When an F atom (bonded to 2 Hf of the surface) of reacted XeF2 (split into Xe (with no bond to the surface) and 2 × F (on Hf)) on surface-hydroxylated m-HfO2(001) (7.6 OH_br/nm²) (coverage 0.95 per nm²) is calculated with PBEsol ΔSCF on r2SCAN+rVV10 geometries (remark: not checked against measurements; other products may be lower), the F 1s BE shift (reference: F attached to Xe in XeF2 vapor) is -1.04 eV.
We ran HSE06 ΔSCF on r2SCAN+rVV10 geometries on an F atom (bonded to Ge of the surface; accepting an H bond from O) of reacted XeF2 (split into Xe (with no bond to the surface) and 2 × F (on Ge)) on (OH + H)/Ge(100)-(2×1) (one pair per dimer, all OH on one side of the row) (coverage 0.78 per nm²) (remark: not checked against measurements; other products may be lower) and found that its F 1s BE shift (reference: F attached to Xe in XeF2 vapor) is -2.33 eV.
When an F atom (bonded to 3 W of the surface; one of 2 alike) of reacted SF4 (split into S (on W) and 4 × F (on W)) on adsorbate-free W(110) (coverage 0.88 per nm²) is calculated with r2SCAN ΔSCF on r2SCAN+rVV10 geometries (remark: not checked against measurements; other products may be lower), the ΔE_B(F 1s) + Φ(adsorbate-free surface), relative to the average over 4 F bonded to S in gaseous SF4 is -4.08 eV, the initial-state part of the F 1s shift (relative to F bonded to S in gaseous SF4, a mean over 4 such atoms, after adding the adsorbate-free surface's work function) is -0.31 eV and the final-state (screening) part of the F 1s shift (relative to F bonded to S in gaseous SF4, a mean over 4 such atoms, after adding the adsorbate-free surface's work function) is -3.77 eV.
When an F atom (bonded to C, and to Si of the surface) of intact adsorbed CHF3 on bare (0001) β-Si3N4 (coverage 0.67 per nm²) is calculated with r2SCAN ΔSCF on r2SCAN+rVV10 geometries (remark: not checked against measurements; the surface is metastable, as it has a lower form; at best metastable, as a reacted form is lower; less sure, as electrons probably drifted into a level that the hole pulls down), the F 1s BE shift (reference: F attached to C in CHF3 vapor) is -0.57 eV and the final-state component ΔE_final of the F 1s shift from F bonded to C in CHF3 gas is -2.54 eV.
We ran HSE06 ΔSCF on r2SCAN+rVV10 geometries on an F atom (in a molecule with no bond to the surface; bonded to I; F-I 1.83 Å) of intact adsorbed IF5 on OH-terminated α-cristobalite SiO2(101) bearing 4.9 single Si–OH groups per square nanometer (coverage 0.61 per nm²) (remark: not checked against measurements; less sure, as electrons probably drifted into a level that the hole pulls down) and found that its F 1s core-electron binding energy shift (ΔCEBE) from F attached to I by a bond of 1.83 Å in gaseous IF5 is -1.16 eV.